DFT results

AsCdPt₅ (P4/mmm, No. 123) was studied in GGA-PBE, where its lattice parameter a equals 4.021 angstrom and its lattice parameter c equals 7.274 angstrom.

ordered Cd₀.₂₅Hg₀.₇₅Te (P4̄3m, No. 215) was studied in revTPSS, where its average volume per atom equals 35.5 Å3/atom.

Within PBEsol+D3(BJ), Al₄As₃P₄SbTl₄ (P3m1, No. 156) (remark: doubtful: it includes the strain energy of another functional's geometry) is found to have a formation energy of 0.00 eV per atom.

Lead at the indium position (site 3 of 3) in AlGaIn₃P₅ (R3m, No. 160) (11.1% Pb substitution) was studied in GGA-PBEsol, where its lattice parameter a equals 4.059 angstrom, its lattice parameter c equals 49.77 angstrom, its mean dopant–neighbour distance over the 4 closest atoms equals 2.648 angstrom and its relative change in volume per atom equals 1.573 %.